MoSSe, two-dimensional crystal, +2% in-plane biaxial strain by Stillinger-Weber (force field) → lowest ω_opt(Γ) (< 0 if imaginary) 132.6 cm^-1
Sn2ZrHfO6 (space group R3m, no. 160) by MACE-MPA-0 (machine-learned potential) → lowest ω_opt(Γ) (< 0 if imaginary) 60.66 cm^-1
MgCdNi4O8 (space group F-43m, no. 216) by CHGNet 0.3.0 (machine-learned potential) → lowest ω_opt(Γ) (< 0 if imaginary) -144.7 cm^-1
Ga3Al3P4As2 (space group Pmm2, no. 25) by PET-OMat-S (machine-learned potential) → lowest ω_opt(Γ) (< 0 if imaginary) 60.26 cm^-1
CuAu-ordered Ga2PAs by GFN1-xTB (tight binding) → lowest ω_opt(Γ) (< 0 if imaginary) 75.26 cm^-1
Nb2N (space group P-3m1) by PBE → lowest ω_opt(Γ) (< 0 if imaginary) 149.7 cm^-1
Ba2ZrTiO6 (space group P4/mmm, no. 123) by PBEsol → lowest ω_opt(Γ) (< 0 if imaginary) -270.0 cm^-1
NbMoS3Se (space group P3m1, no. 156) by GFN1-xTB (tight binding) → lowest ω_opt(Γ) (< 0 if imaginary) 10.85 cm^-1